Calculated properties

TASK run on As on Si's site with added H near the interface of SiO2 on Si0.75Ge0.25(001) strained to Si, Si0.75Ge0.25 side of interface 1, d = 3.5 Å (remark: one site in one model; one charge is only metastable; the passivant doesn't stay bonded at the defect; its depth differs with its charge; the same calculation in HSE06 missed its lab check) finished: transition level above valence band of Si0.75Ge0.25 (+1/0) = -0.37 eV
TASK run on Zn on Si's site near the interface of pseudomorphic Si0.75Ge0.25 on Si(001), 2.0 Å into the Si from interface 1, at a site bonded to 4 Si (remark: one site in one model; the same calculation in HSE06 missed its lab check) finished: transition level above valence band of Si0.75Ge0.25 (-1/-2) = 0.27 eV
HSE06 run on a Ge vacancy near the interface of HfO2/SiO2 on Si0.75Ge0.25(001) strained to Si, 4.5 Å into the Si0.75Ge0.25 from interface 4, the lower (001) face of Si0.75Ge0.25 against SiO2, at a site bonded to 1 Ge + 3 Si (remark: one site in one model; a nearby site is lower; a lower state of another sort isn't counted; not converged with the cell's size; this method missed its lab check) finished: transition level above valence band of Si0.75Ge0.25 (0/-1) = 0.42 eV, transition level below conduction band of Si0.75Ge0.25 (0/-1) = 0.49 eV, transition level above valence band of amorphous HfO2 (0/-1) = 3.91 eV, transition level below conduction band of amorphous HfO2 (0/-1) = 1.65 eV, transition level above valence band of amorphous SiO2 (0/-1) = 4.48 eV, transition level below conduction band of amorphous SiO2 (0/-1) = 3.00 eV